{"compound": "the reaction MoCl5(g) + 5/4 N2H4(g) → Mo(s) + 5/4 N2(g) + 5 HCl(g)", "method": "ωB97M(2) with measured sublimation enthalpies", "remark": "the same calculation in ωB97M-V missed its lab check", "heat of reaction at 298 K (ΔH) [eV]": -1.83}